vacant O site near the interface of (001)-oriented monoclinic HfO<sub>2</sub> on amorphous SiO<sub>2</sub>, 6.0 Å into the amorphous SiO2 from interface 1, total charge 0, reaction: Si-Si + HCl → Si-Cl + H-Si / RPBE (remark: one path at one site in one model; the reactants have a lower arrangement; not checked against measurements) / activation barrier in the forward direction: 1.25 eV / energy of reaction (final minus initial state): -0.54 eV
Ga DB backed by three As atoms near the In<sub>0.5</sub>Ga<sub>0.5</sub>As(110)/Al<sub>2</sub>O<sub>3</sub> interface, 0.8 Å into the In0.5Ga0.5As from interface 2, the lower (110) face of In0.5Ga0.5As against Al2O3, total charge 0, reaction: Ga-H → H in one of that atom's back bonds / HISS (remark: one path at one site in one model; the bonds that change differ from those named; not checked against measurements) / activation barrier in the forward direction: 1.67 eV / activation energy for the reverse reaction, E<sub>a</sub>,r: 0.51 eV / energy of reaction (final minus initial state): 1.16 eV
a Si dangling bond (backed by two O and one Si) near the interface of SiO2 on Si(111), 1.4 Å into the amorphous SiO2 from interface 1, total charge 0, reaction: Si-H + H2O → Si-OH + H2 / DFT (r2SCAN) (remark: one path at one site in one model; not checked against measurements) / activation barrier in the forward direction: 1.58 eV / activation energy for the reverse reaction, E<sub>a</sub>,r: 2.15 eV / energy of reaction (final minus initial state): -0.57 eV
missing O atom near the interface of a SiO<sub>2</sub> film on Ge(001), 0.5 Å into the amorphous SiO2 from interface 1, total charge 0, reaction: Si-Ge + H2O → Si-OH + H-Ge / r2SCAN+rVV10 (remark: one path at one site in one model; may include a change elsewhere in the stack; more than one step, with one saddle converged; not checked against measurements) / activation barrier in the forward direction: 1.06 eV / activation energy for the reverse reaction, E<sub>a</sub>,r: 1.33 eV
near-interface As dangling bond with two As-Ga back bonds in Al<sub>2</sub>O<sub>3</sub>/As-terminated GaAs(001), 0.7 Å into the GaAs from interface 1, the upper As-terminated (001) face of GaAs against Al2O3, total charge 0, reaction: As-H → H in one of that atom's back bonds / hybrid DFT (HSE06) (remark: one path at one site in one model; the bonds that change differ from those named; not checked against measurements) / activation barrier in the forward direction: 1.69 eV
an O vacancy near the interface of SiO2 on the polar faces of 4H-SiC (model 3), 0.6 Å into the amorphous SiO2 from interface 1, the Si face, (0001), of 4H-SiC against SiO2, total charge 0, reaction: Si-Si + H2 → Si-H + H-Si / r2SCAN+rVV10 (remark: one path at one site in one model; not checked against measurements) / activation barrier in the forward direction: 2.62 eV / activation energy for the reverse reaction, E<sub>a</sub>,r: 1.27 eV / energy of reaction (final minus initial state): 1.35 eV
O vacancy near the interface of amorphous HfO<sub>2</sub> on single-layer MoS<sub>2</sub>, 3.1 Å into the amorphous HfO2 from interface 1, total charge +2, reaction: among the atoms of H in the O vacancy + H on a nearby anion, a step that breaks O-H and forms Hf-H, O-H and O-H / HSE06+D3(BJ) (remark: one path at one site in one model; a more direct path may be much lower; not checked against measurements) / activation barrier in the forward direction: 1.72 eV / activation energy for the reverse reaction, E<sub>a</sub>,r: 1.41 eV
regular Si-O bonding site near the all-amorphous interface of La<sub>2</sub>O<sub>3</sub> on SiO<sub>2</sub>, 2.7 Å into the amorphous SiO2 from interface 1, total charge 0, reaction: Si-O + HCl → Si-Cl + H-O / RPBE (remark: one path at one site in one model; not checked against measurements) / activation barrier in the forward direction: 3.23 eV / activation energy for the reverse reaction, E<sub>a</sub>,r: 3.72 eV / energy of reaction (final minus initial state): -0.50 eV